Simulation summary

crystal, space group, theory, result
K2Sc2TeS6, C2/m, r²SCAN+rVV10, calculated smallest same-k valence-to-conduction gap with SOC 2.27 eV
La4C2Br5, Immm, r²SCAN+rVV10, T_lum (film thickness 10 nm) 53 %; spectral extent of optical hyperbolicity 0.68 eV; interband ε2 averaged over 800–2500 nm 1.7
Li2CaLaF8, I-4, r2SCAN, magnetization 0.075 T; spin polarisation P(EF) -100 %
Zr2PtN, Cmcm, r2SCAN, CIE L* 78; CIELAB a* -4; b* 6; C* value in CIELAB color space 7
CaLaPtAu, Amm2, r2SCAN, unscreened Drude plasma energy 4.02 eV; smallest principal value of unscreened ħω_p 3.29 eV; first (lowest) plasmon energy 11.30 eV; opaque-surface solar absorptance α_sol 45 %; T_lum (film thickness 10 nm) 40 %; spectral extent of optical hyperbolicity 0.00 eV
YSc2Pd4Ga, R-3m, r2SCAN, electronic density of states at the Fermi level N(EF) 0.55 per eV per atom
BaIn2Ga2, I4/mmm, r2SCAN, reflectance trough wavelength 520 nm; reflectance at the dip minimum 57 %
ZrNiPtAl, F-43m, r2SCAN, theoretical density 9.94 g cm⁻³
Ti2V2Mo5, P1, r2SCAN, formation energy -0.1 eV per atom
BaLaBS4, P21/m, r2SCAN, average atomic basin volume of barium from Bader analysis 26.8 Å3; average atomic basin volume of lanthanum from Bader analysis 20.4 Å3; average atomic basin volume of boron from Bader analysis 3.9 Å3; average atomic basin volume of sulfur from Bader analysis 27.8 Å3
MgMn6(PO4)6, P1, r²SCAN+U, energy above the ground-state hull 76 meV atom⁻¹; theoretical density 3.25 g cm⁻³
Ce4RhBr5, C2/m, r²SCAN+U, (ρλ)_max (worst transport axis) 210 ×10⁻¹⁶ Ω m²; spin polarisation of the current -32 %